Simulation summary

compound  symmetry  theory  compression modulus [GPa]
cubic Rb2LiAlF6  Fm-3m, no. 225  r2SCAN meta-GGA  51
V2CP MAX phase  P63/mmc  r2SCAN meta-GGA  238
tetragonal Li8Bi2Te  I4/mmm, no. 139  r2SCAN meta-GGA  28
chalcopyrite ZnSiAs2  I-42d  r2SCAN meta-GGA  77
CaVO2  R-3m  r²SCAN+U  148
hexagonal MgNi3Ga2  P63/mmc, no. 194  r2SCAN meta-GGA  132
hexagonal MgPt2Ge  P63/mmc, no. 194  r²SCAN+rVV10  157
hexagonal ScZnAl  P63/mmc, no. 194  r2SCAN meta-GGA  87
rhombohedral AlSbO3  R-3, no. 148  r2SCAN meta-GGA  37
Ba2AgO3  Immm  r2SCAN meta-GGA  86
tetragonal Mo3Si4  I4/mmm, no. 139  r2SCAN meta-GGA  227
rhombohedral LiPrS2  R-3m, no. 166  r2SCAN meta-GGA  45